Calculated properties

Q: What does PBEsol give for Sn4La5 (space group C2/m)?
A: The density of states within about 0.2 eV of the Fermi level is 0.772 states/eV per atom.

Task: estimate the r2SCAN+rVV10 result for Co2Y2Mg3 (space group Cmmm) ([100], [010] shear strain component = +1.2%).
Answer: density of states within about 0.2 eV of the Fermi level 0.662 states/eV per atom

Q: What does SCAN give for GaAuSc (space group P-62m)?
A: The density of states within about 0.2 eV of the Fermi level is 0.217 states/eV per atom.

Task: estimate the r2SCAN+D3(BJ) result for InRuMg (space group Amm2) ((001)-plane biaxial strain: -1.2%) (remark: doubtful: the average over energy may be far from the value at the Fermi level itself, and can even change the other way).
Answer: density of states within about 0.2 eV of the Fermi level 0.360 states/eV per atom

Task: estimate the PBEsol result for Zn2Au2LaMg (space group C2/m) (remark: doubtful: it relaxed to a cell whose proportions differ from the given one's by over 8%).
Answer: density of states within about 0.2 eV of the Fermi level 0.592 states/eV per atom, shear modulus (Hill average) 17.26 GPa, Young's modulus (Hill average) 48.54 GPa, elastic constant C11 151.8 GPa, elastic constant C12 85.77 GPa and elastic constant C13 57.02 GPa

Task: estimate the SCAN result for SnZn7 (space group Fm-3m).
Answer: density of states within about 0.2 eV of the Fermi level 0.287 states/eV per atom

Task: estimate the r²SCAN result for Co2Pt5Zr (space group I4/mmm).
Answer: density of states within about 0.2 eV of the Fermi level 0.643 states/eV per atom, spin polarisation near the Fermi level -35.45 %, shear modulus (Hill average) 88.83 GPa, Young's modulus (Hill average) 235.7 GPa, elastic constant C11 320.7 GPa and elastic constant C12 193.2 GPa

Task: estimate the r²SCAN result for BaScCoO6 (space group P312) (on the lattice of BaScIrO6).
Answer: density of states within about 0.2 eV of the Fermi level 0.572 states/eV per atom, spin polarisation near the Fermi level -100 % and largest spin moment on one atom 1.572 μB

Task: estimate the BEEF-vdW result for In2Cu2AgAu2 (space group C2/m).
Answer: density of states within about 0.2 eV of the Fermi level 0.264 states/eV per atom

Task: estimate the HSE12 result for Lu3CP (space group Cmcm).
Answer: density of states within about 0.2 eV of the Fermi level 0.397 states/eV per atom

Q: What does PBEsol give for IrPd6Fe (space group P4/mmm) (remark: doubtful)?
A: The density of states within about 0.2 eV of the Fermi level is 1.282 states/eV per atom, the spin polarisation near the Fermi level is -4.52 % and the largest spin moment on one atom is 3.307 μB.

Q: What does r²SCAN give for PtIr (space group I4_1/amd)?
A: The density of states within about 0.2 eV of the Fermi level is 1.025 states/eV per atom and the mean Fermi velocity is 4.869 10⁵ m/s.

Task: estimate the WC result for NiCo2IrGe4 (space group Pm).
Answer: density of states within about 0.2 eV of the Fermi level 0.471 states/eV per atom

Q: What does SG4 give for PdY3 (space group Cmcm) (6 GPa)?
A: The density of states within about 0.2 eV of the Fermi level is 1.101 states/eV per atom.

Task: estimate the SG4 result for InZr2N (space group R3m).
Answer: density of states within about 0.2 eV of the Fermi level 0.444 states/eV per atom and mean Fermi velocity 3.848 10⁵ m/s

Q: What does PBEsol give for FeNi2Te4 (space group C2/m) (-1% biaxial strain in the (100) plane)?
A: The density of states within about 0.2 eV of the Fermi level is 0.788 states/eV per atom, the largest spin moment on one atom is 0.026 μB, the energy relative to the unstrained cell is 1.812 meV/atom and the mean in-plane stress, positive in tension is -1.562 GPa.

Q: What does HSE06 give for CuTiZr (space group Cmmm)?
A: The density of states within about 0.2 eV of the Fermi level is 0.366 states/eV per atom, the shear modulus (Hill average) is 56.67 GPa, the Young's modulus (Hill average) is 146.3 GPa, the Poisson's ratio (Hill average) is 0.291, the longitudinal speed of sound in a polycrystal is 5.469 km/s and the transverse speed of sound in a polycrystal is 2.971 km/s.

Q: What does SOGGA give for ZnRuSr2O6 (space group C2/m)?
A: The density of states within about 0.2 eV of the Fermi level is 0.424 states/eV per atom, the spin polarisation near the Fermi level is 93.04 % and the largest spin moment on one atom is 1.247 μB.

Q: What does r²SCAN give for WC-type niobium mononitride (1.5 GPa)?
A: The density of states within about 0.2 eV of the Fermi level is 0.090 states/eV per atom and the enthalpy relative to the P63/mmc structure is -240.8 meV/atom.

Task: estimate the MS-B86bl result for PtSi2 (space group C2/m).
Answer: density of states within about 0.2 eV of the Fermi level 0.197 states/eV per atom

Q: What does r²SCAN give for PtTiSi2 (space group Pmmm)?
A: The density of states within about 0.2 eV of the Fermi level is 0.516 states/eV per atom and the mean Fermi velocity is 4.938 10⁵ m/s.

Task: estimate the r2SCAN-L result for W6NbTa (space group P4/mmm) ((001)-plane biaxial strain: +3%) (remark: doubtful: the k-mesh, or the interpolation on it, may be too coarse).
Answer: density of states within about 0.2 eV of the Fermi level 0.402 states/eV per atom

Task: estimate the PBEsol result for V2Ta (space group Cmmm) (uniaxial strain ε = +0.8% along [100]).
Answer: density of states within about 0.2 eV of the Fermi level 1.600 states/eV per atom, energy relative to the unstrained cell 0.476 meV/atom and uniaxial stress, positive in tension 1.008 GPa

Task: estimate the HSE06 result for Ir7Ge (space group Fm-3m).
Answer: density of states within about 0.2 eV of the Fermi level 0.667 states/eV per atom

Q: What does vdW-DF3-opt2 give for CoRhSr2Si2 (space group P-4m2)?
A: The density of states within about 0.2 eV of the Fermi level is 0.536 states/eV per atom.

Q: What does LDA give for AgPt2Fe (space group P4/mmm)?
A: The density of states within about 0.2 eV of the Fermi level is 0.686 states/eV per atom, the mean Fermi velocity is 4.962 10⁵ m/s, the spin polarisation near the Fermi level is -25.83 %, the largest spin moment on one atom is 2.776 μB, the magnetocrystalline anisotropy (positive for an easy axis) is 1.124 meV/atom and the magnetocrystalline anisotropy per volume (positive for an easy axis) is 12.38 MJ/m³.

Task: estimate the N12 result for In4AuIrBa2 (space group Amm2).
Answer: density of states within about 0.2 eV of the Fermi level 0.544 states/eV per atom

Task: estimate the LDA result for Al2CaSb (space group P4/mmm).
Answer: density of states within about 0.2 eV of the Fermi level 0.437 states/eV per atom

Task: estimate the OFR2 result for InPtLaO6 (space group P312) (in the LaPtAlO6 lattice).
Answer: density of states within about 0.2 eV of the Fermi level 0.835 states/eV per atom

Q: What does r²SCAN give for LuPdSn2 (space group P4/nmm)?
A: The density of states within about 0.2 eV of the Fermi level is 0.478 states/eV per atom.

Q: What does BLYP give for Ag4Ca3Sr (space group P3m1) (in the SrCa3Cu4 lattice)?
A: The density of states within about 0.2 eV of the Fermi level is 0.658 states/eV per atom.

Q: What does LAK give for Ga2PdCo2IrMn2 (space group P-4m2) (8 GPa)?
A: The density of states within about 0.2 eV of the Fermi level is 0.301 states/eV per atom, the spin polarisation near the Fermi level is 14.89 % and the largest spin moment on one atom is 3.555 μB.